First-principles data

Within PBEsol, Hg2MgS4Zn (R3m, #160) is found to have a second-order elastic constant C13 of 44.93 GPa, a second-order elastic constant C33 of 103.8 GPa, a second-order elastic constant C44 of 15.94 GPa, a VRH Poisson's ratio of 0.365, a polycrystalline P-wave velocity of 3.949 km s⁻¹ and an aggregate shear-wave velocity V_S of 1.819 km s⁻¹.
Li4SSe (P4/mmm, #123) was studied in PBEsol, where its second-order elastic constant C13 equals 20.30 GPa, its second-order elastic constant C33 equals 76.22 GPa, its second-order elastic constant C44 equals 30.42 GPa, its polycrystalline P-wave velocity equals 5.799 km s⁻¹, its aggregate shear-wave velocity V_S equals 3.560 km s⁻¹ and its θ_D from the mean sound velocity equals 459.0 K.
Within PBEsol, KNaRbSb (P-3m1, #164) is found to have a second-order elastic constant C13 of 6.73 GPa, a second-order elastic constant C33 of 23.89 GPa, a second-order elastic constant C44 of 7.86 GPa, a VRH Poisson's ratio of 0.233, a polycrystalline P-wave velocity of 3.023 km s⁻¹ and an aggregate shear-wave velocity V_S of 1.783 km s⁻¹.
Within PBEsol, CHf2N4 (P-3m1, #164) is found to have a second-order elastic constant C13 of 117.2 GPa, a second-order elastic constant C33 of 337.9 GPa, a second-order elastic constant C44 of 15.64 GPa, a VRH Poisson's ratio of 0.413, a polycrystalline P-wave velocity of 5.153 km s⁻¹ and an aggregate shear-wave velocity V_S of 1.980 km s⁻¹.
Within PBEsol, MgHgZn2S4 (R3m) is found to have a second-order elastic constant C13 of 44.83 GPa, a second-order elastic constant C33 of 120.1 GPa, a second-order elastic constant C44 of 18.52 GPa, a VRH Poisson's ratio of 0.347, a polycrystalline P-wave velocity of 4.543 km s⁻¹ and an aggregate shear-wave velocity V_S of 2.200 km s⁻¹.
Within PBEsol, Fe5Al2 (R-3m) is found to have a second-order elastic constant C13 of 81.65 GPa, a second-order elastic constant C33 of 384.6 GPa, a second-order elastic constant C44 of 73.23 GPa, a maximum atom-resolved spin moment of 2.354 μB, a VRH Poisson's ratio of 0.301 and a polycrystalline P-wave velocity of 6.514 km s⁻¹.
Within PBEsol, Co3Ni2Pt (P3m1, #156) is found to have a second-order elastic constant C13 of 126.9 GPa, a second-order elastic constant C33 of 433.3 GPa, a second-order elastic constant C44 of 97.85 GPa, a maximum atom-resolved spin moment of 1.815 μB, a VRH Poisson's ratio of 0.286 and a polycrystalline P-wave velocity of 5.802 km s⁻¹.
Within PBEsol, YCuS2 (P3m1) is found to have a second-order elastic constant C13 of 52.59 GPa, a second-order elastic constant C33 of 156.7 GPa, a second-order elastic constant C44 of 26.30 GPa, a VRH Poisson's ratio of 0.308, a polycrystalline P-wave velocity of 5.415 km s⁻¹ and an aggregate shear-wave velocity V_S of 2.851 km s⁻¹.
Sr4PbS5 (I4/m) was studied in PBEsol, where its second-order elastic constant C13 equals 18.38 GPa, its second-order elastic constant C33 equals 128.4 GPa, its second-order elastic constant C44 equals 23.02 GPa, its VRH Poisson's ratio equals 0.250, its polycrystalline P-wave velocity equals 4.678 km s⁻¹ and its aggregate shear-wave velocity V_S equals 2.700 km s⁻¹.
Within PBEsol, BaAlSnH (P3m1) is found to have a second-order elastic constant C13 of 21.95 GPa, a second-order elastic constant C33 of 48.77 GPa, a second-order elastic constant C44 of 36.05 GPa, a VRH Poisson's ratio of 0.188, a polycrystalline P-wave velocity of 4.171 km s⁻¹ and an aggregate shear-wave velocity V_S of 2.586 km s⁻¹.
AlCrN2Ti4 (P-6m2, #187) was studied in PBEsol, where its second-order elastic constant C13 equals 70.92 GPa, its second-order elastic constant C33 equals 308.0 GPa, its second-order elastic constant C44 equals 68.41 GPa, its maximum atom-resolved spin moment equals 2.166 μB, its VRH Poisson's ratio equals 0.255 and its polycrystalline P-wave velocity equals 7.510 km s⁻¹.
Within PBEsol, AgAu2Zn (P4/mmm, #123) is found to have a second-order elastic constant C13 of 141.0 GPa, a second-order elastic constant C33 of 151.9 GPa, a second-order elastic constant C44 of 59.32 GPa, a VRH Poisson's ratio of 0.419, a polycrystalline P-wave velocity of 3.467 km s⁻¹ and an aggregate shear-wave velocity V_S of 1.296 km s⁻¹.
Co4NiPd (P3m1, #156) was studied in PBEsol, where its second-order elastic constant C13 equals 135.0 GPa, its second-order elastic constant C33 equals 415.0 GPa, its second-order elastic constant C44 equals 81.49 GPa, its maximum atom-resolved spin moment equals 1.773 μB, its VRH Poisson's ratio equals 0.309 and its polycrystalline P-wave velocity equals 6.092 km s⁻¹.
Within PBEsol, GaHfTiZn (I-4m2, #119) is found to have a second-order elastic constant C13 of 105.0 GPa, a second-order elastic constant C33 of 168.8 GPa, a second-order elastic constant C44 of 99.66 GPa, a VRH Poisson's ratio of 0.307, a polycrystalline P-wave velocity of 4.631 km s⁻¹ and an aggregate shear-wave velocity V_S of 2.444 km s⁻¹.
Within PBEsol, CoTi4Zr (P4/mmm, #123) is found to have a second-order elastic constant C13 of 100.6 GPa, a second-order elastic constant C33 of 151.7 GPa, a second-order elastic constant C44 of 56.08 GPa, a maximum atom-resolved spin moment of 0.353 μB, a VRH Poisson's ratio of 0.331 and a polycrystalline P-wave velocity of 5.691 km s⁻¹.
BrCl5Cs2Os (I4mm, #107) was studied in PBEsol, where its second-order elastic constant C13 equals 8.30 GPa, its second-order elastic constant C33 equals 16.88 GPa, its second-order elastic constant C44 equals 7.31 GPa, its maximum atom-resolved spin moment equals 1.221 μB, its VRH Poisson's ratio equals 0.272 and its polycrystalline P-wave velocity equals 2.127 km s⁻¹.